Calculated properties

[r2SCAN+rVV10] cubic Si(110) with a rhombohedral InSe(0001) overlayer, coincidence cell 3: ideal work of separation = 0.697 J/m^2, shortest interatomic distance across the interface = 2.30 angstrom, interface dipole potential step ΔV = 0.538 eV
[r2SCAN+rVV10] tetragonal InBi(001) with a D8m W₅Si₃(100) overlayer: ideal work of separation = 1.55 J/m^2, shortest interatomic distance across the interface = 2.82 angstrom, contact potential difference = 0.0303 eV
[r2SCAN+rVV10] monoclinic CoGe(001) with a body-centered cubic Na(110) overlayer: shortest interatomic distance across the interface = 2.73 angstrom, contact potential difference = -1.05 eV
[r2SCAN with HSE06 band edges] Mo₃Si/ZnSe(110) Schottky junction (remark: this method failed a lab check: a barrier's change between two contacts on one III–V crystal; this method failed a lab check: a barrier's change between two nitrides or other such compounds on Si or Ge): n-type SBH = 1.08 eV, p-type SBH = 1.21 eV
[r2SCAN+rVV10] cubic ScPtSb(110) with a cubic AlSb(110) overlayer: ideal work of separation = 1.83 J/m^2, shortest interatomic distance across the interface = 2.70 angstrom, interface dipole potential step ΔV = -0.0180 eV
[r2SCAN+rVV10] Imm2 Cu2GeTe3(010) on R-3c Al2O3(0001): shortest interatomic distance across the interface = 2.59 angstrom, interface dipole potential step ΔV = 0.140 eV
[r2SCAN+rVV10] tetragonal InGaAs₂(001) [zincblende (100)] with a cubic ZnTe(100) overlayer, coincidence cell 4: ideal work of separation = 1.57 J/m^2, shortest interatomic distance across the interface = 2.41 angstrom, interface dipole potential step ΔV = -0.0573 eV
[r2SCAN+rVV10] tetragonal TiAl(110) with a 1T-PtTe₂(0001) overlayer: ideal work of separation = 1.42 J/m^2, shortest interatomic distance across the interface = 2.66 angstrom, contact potential difference = 0.270 eV
[r2SCAN+rVV10] orthorhombic PdF₄(100) with a hexagonal WSe₂(0001) overlayer, coincidence cell 2: ideal work of separation = 0.868 J/m^2, shortest interatomic distance across the interface = 2.66 angstrom, interface dipole potential step ΔV = -4.97 eV
[r2SCAN+rVV10 with HSE06 band edges] trigonal MgBr₂(0001) deposited on hexagonal ZnO(0001)A: valence band offset ΔEv (positive if lower in ZnO) = 0.579 eV, conduction band offset ΔEc (positive if lower in ZnO) = 3.52 eV
[r2SCAN+rVV10 with HSE06 band edges] monoclinic BiSe₂(100) deposited on tetragonal SrHCl(001): valence band offset ΔEv (positive if lower in SrHCl) = 0.739 eV, conduction band offset ΔEc (positive if lower in SrHCl) = -3.36 eV
[r2SCAN with hybrid band edges] amorphous Hf0.5Si0.5O1.45N0.36 on GaN (remark: a learned potential made the glass): valence band offset ΔEv (positive if lower in Hf₀.₅Si₀.₅O₁.₄₅N₀.₃₆) = -0.0130 eV
[r2SCAN] UBaSi₂O₈ [Cmcm]: ρ = 5.19 g/cm3, ΔE vs. competing phases = 6 meV atom⁻¹, atomization energy per atom = 6.52 eV per atom
[r2SCAN+rVV10] rhombohedral InSe(0001) with a tetragonal AgAlSe₂(101) overlayer: ideal work of separation = 0.217 J/m^2, shortest interatomic distance across the interface = 2.90 angstrom, interface dipole potential step ΔV = 0.276 eV
[r2SCAN+rVV10 with HSE06 band edges] monoclinic SrAl₄O₇(110) deposited on cubic MnSe(100): valence band offset ΔEv (positive if lower in MnSe) = -3.18 eV, conduction band offset ΔEc (positive if lower in MnSe) = 0.214 eV
[r2SCAN+rVV10] triclinic In₄Sn₃O₁₂(001) with a rhombohedral RbNdS₂(101̄4) overlayer: ideal work of separation = 1.50 J/m^2, shortest interatomic distance across the interface = 2.33 angstrom, interface dipole potential step ΔV = -1.48 eV
[r2SCAN] Ba₆SbP₃ [P2₁/m]: mean atomic volume = 40 Å³/atom
[r2SCAN+rVV10 with HSE06 band edges] F-43m BeTe(111)B on P-3m1 La2O3(0001), fit 2: valence band offset ΔEv (positive if lower in La₂O₃) = 2.29 eV, conduction band offset ΔEc (positive if lower in La₂O₃) = -0.604 eV
[r2SCAN] Al₂Tl₂Y₅ [Cmce]: formation energy from the elements = -0.4 eV per atom
[r2SCAN+rVV10] orthorhombic SiS₂(110) with a rhombohedral CuGaO₂(112̄0) overlayer: ideal work of separation = 0.371 J/m^2, shortest interatomic distance across the interface = 2.54 angstrom, interface dipole potential step ΔV = 0.683 eV
[r2SCAN+rVV10] Na(110) bonded to LaScO₃(100) (remark: this method failed a lab check: a work of adhesion's change between two substrates): ideal work of separation = 0.710 J/m^2, effective work of adhesion min(W_sep, 2γ_metal) = 0.526 J/m^2, contact angle θ = 0 °
[HSE06 + spin-orbit coupling] AlAs₁₋ₓPₓ (x = 0.1875)/InₓAl₁₋ₓP (x = 0.5) heterostructure (substrate: GaAs(001)): conduction band offset ΔEc (positive if lower in AlAs₀.₈₁₂₅P₀.₁₈₇₅) = 0.0993 eV, valence band offset ΔEv (positive if lower in In₀.₅Al₀.₅P) = 0.141 eV, calculated bandgap of AlAs₀.₈₁₂₅P₀.₁₈₇₅ = 1.96 eV, calculated bandgap of In₀.₅Al₀.₅P = 2.20 eV
[r2SCAN+rVV10] Pnma ZrPtGe(001) on Fm-3m HfC(100): ideal work of separation = 2.44 J/m^2, shortest interatomic distance across the interface = 2.07 angstrom, contact potential difference = 0.475 eV
[r2SCAN+rVV10 with HSE06 band edges] Pm-3m VRh3(110) on I-42d CuAlS2(110) (remark: this method failed a lab check: a barrier's change between two metals on one substrate): n-type SBH = 1.71 eV, p-type SBH = 1.42 eV
[r2SCAN+rVV10] tetragonal Ba₂SnO₄(001) with a hexagonal YSi₂(101̄0) overlayer (remark: this method failed a lab check: work of separation): ideal work of separation = 0.654 J/m^2
[r2SCAN+rVV10 with HSE06 band edges] In(101) on CaZrO3(001) (orthorhombic perovskite structure): n-type SBH = 1.61 eV
[r2SCAN+rVV10] hexagonal MoTe₂(0001) with a monoclinic HgCdO₂(010) overlayer: ideal work of separation = 0.438 J/m^2, shortest interatomic distance across the interface = 3.14 angstrom, interface dipole potential step ΔV = 0.219 eV
[r2SCAN+rVV10 with HSE06 band edges] P63/mmc Ti(0001) on P-6m2 InSe(0001) (remark: this method failed a lab check: a barrier's change between two metals on one substrate): n-type SBH = 0.640 eV, p-type SBH = 0.462 eV
[r2SCAN+rVV10] cuprite Cu₂O(110) with a cubic Cu₃NbS₄(110) overlayer: ideal work of separation = 0.960 J/m^2, shortest interatomic distance across the interface = 1.89 angstrom, interface dipole potential step ΔV = -0.727 eV
[HSE06 + spin-orbit coupling] InₓGa₁₋ₓSb (x = 0.4375)/InₓAl₁₋ₓSb (x = 0.0625) heterostructure (substrate: In₀.₂₅Al₀.₇₅Sb(001)): conduction band offset ΔEc (positive if lower in In₀.₄₃₇₅Ga₀.₅₆₂₅Sb) = 0.716 eV, valence band offset ΔEv (positive if lower in In₀.₀₆₂₅Al₀.₉₃₇₅Sb) = 0.419 eV, calculated bandgap of In₀.₄₃₇₅Ga₀.₅₆₂₅Sb = 0.256 eV, calculated bandgap of In₀.₀₆₂₅Al₀.₉₃₇₅Sb = 1.39 eV
[r2SCAN+rVV10] cubic GaSb(110) with an orthorhombic Gd₃NbO₇(100) overlayer: ideal work of separation = 0.984 J/m^2, shortest interatomic distance across the interface = 1.85 angstrom, interface dipole potential step ΔV = -2.02 eV
[r2SCAN+rVV10 with HSE06 band edges] orthorhombic Pb₃O₄(100) covered by face-centered cubic Pt(110) (remark: this method failed a lab check: a barrier's change between two metals on one substrate): n-type SBH = 0.426 eV, p-type SBH = 1.32 eV